crystal & space group & case & method & change in total supercell magnetisation on introducing a vacancy [Bohr magnetons] \\
\hline
Al6Sc4MgO16 & Cm & neutral O-site vacancy & r2SCAN meta-GGA & 0.00 \\
Mg2GeO4 & P4122 & neutral O vacancy & r²SCANh & 0.00 \\
Ta2Ti3Cu2O13 & C2/c & neutral O-site vacancy & r²SCAN+U & 0.00 \\
Pt2PdSi & Pnma & neutral Pd vacancy & r2SCAN meta-GGA & 0.00 \\
Sc2CdSeS3 & R-3m & neutral S-site vacancy & r²SCAN+rVV10 & 0.00 \\
Ta4Zn2LaBa5O18 & P3 & neutral O-site vacancy & r2SCAN meta-GGA & 0.29 \\
Cu2OCl2 & Fddd & neutral Cu-site vacancy & r2SCAN meta-GGA & 1 \\
Nb29TaO31 & P4 & neutral O-site vacancy & r2SCAN meta-GGA & 0.00 \\
PbSi17O36 & I-4 & neutral O vacancy & r2SCAN meta-GGA & 0.00 \\
Nb3Ge & P42/n & neutral Nb vacancy & r2SCAN meta-GGA & 0.00 \\
SnZnCu2Te3Se & Cm & neutral Zn-site vacancy & r²SCAN+rVV10 & 0.00 \\
Al4Pt2Ir4NbTa5Sb2 & Amm2 & neutral Pt-site vacancy & r2SCAN meta-GGA & 0.00 \\
AlGaO3 & R3c & neutral O-site vacancy & HSE06 hybrid DFT & 0.00 \\
TiY4Ge3O14 & R-3m & neutral O-site vacancy & r2SCAN meta-GGA & 0.00 \\
Tl2Ir2O7 & P3121 & neutral O vacancy & r2SCAN meta-GGA & -2.54 \\
Be2BO3F & Pbca & neutral O-site vacancy & r2SCAN meta-GGA & 0.00 \\